Computed values

We ran PET-OMat, harmonic, on a structure that the potential relaxed and DFT didn't on SrCuS<sub>2</sub>O<sub>6</sub> (P2<sub>1</sub>, No. 4) and found that its lowest Γ-point optical phonon frequency from a machine-learned potential (negative if imaginary) is 21 cm⁻¹, its maximum phonon frequency at Γ from a machine-learned interatomic potential (no NAC) is 1167 cm⁻¹, its minimum phonon frequency over cell-doubling q-points with a machine-learned interatomic potential (negative values denote imaginary frequencies) is 11 cm⁻¹, its MLIP minimum phonon frequency ω<sub>min</sub> (negative if imaginary, otherwise 0) is 0 cm⁻¹, its maximum phonon frequency (machine-learning potential) is 1167 cm⁻¹ and its ⟨ω<sub>ph</sub>⟩ (ML potential) is 418 cm⁻¹. We ran r2SCAN on Ba<sub>3</sub>IrO<sub>5</sub> (C2/m, No. 12) and found that its largest local moment is 0.45 μ_B, its magnetization is 0.00 T and its min(E<sub>non</sub>-FM) − E<sub>FM</sub> is -14 meV per magnetic atom. We ran r²SCAN+U on ilmenite-type CuVO<sub>3</sub> (R-3, No. 148) and found that its magnetic moment per atom is 0.0 μB/atom. We ran r2SCAN on Cr<sub>5</sub>Si<sub>3</sub> (F222, No. 22) and found that its heat of formation is -0.1 eV atom⁻¹. In experiments on Cr5Si3 (I4/mcm), the formation enthalpy is -279.6 kJ/mol (298.15 K). We ran r2SCAN on TlPd<sub>2</sub>TiO<sub>5</sub> (Pmmm, No. 47) (remark: the magnetic order is undecided) and found that its min(E<sub>non</sub>-FM) − E<sub>FM</sub> is 2 meV per magnetic atom. When Cu2SiO3 (P21) is calculated with r2SCAN, the density ρ is 4.30 g/cm3, the energy relative to the most stable decomposition products is 49 meV per atom and the crystal binding energy relative to isolated atoms is 5.22 eV atom⁻¹. We ran r2SCAN on Ti<sub>2</sub>Fe<sub>2</sub>C (Fd-3m, No. 227) and found that its largest local moment is 2.70 μ_B, its magnetization is 0.75 T, its modulus of the electron spin polarization P(E<sub>F</sub>) is 40 % and its min(E<sub>non</sub>-FM) − E<sub>FM</sub> is 208 meV per magnetic atom. We ran PBEsol against the same mixture relaxed again on Zr<sub>2</sub>Ir<sub>2</sub>SbAs (P-4m2, No. 115) (compare: mixture) and found that its energy above the competing phase assemblage at the GGA-PBEsol level is 20 meV per atom.